First-principles data

DFT-LDA predicts that CsRbZrCl6 (F-43m) (remark: doubtful: it includes the strain energy of another functional's geometry) has an energy of mixing from Rb2ZrCl6 and Cs2ZrCl6 in the Fm-3m structure of 2.170 meV/atom.